Simulation summary

Crystal & System & Theory & Remark & Lowest principal value of the elastic dipole (positive if it expands the crystal) (charge 0) [eV] & Middle principal value of the elastic dipole (positive if it expands the crystal) (charge 0) [eV] & Highest principal value of the elastic dipole (positive if it expands the crystal) (charge 0) [eV] \\
\hline
4H-SiC & B substitutional on Si adjacent to F at an interstitial site, charge-state-specific ground-state geometry & HSE06 & not checked against measurements & -6.3 & -4.3 & 27.3 \\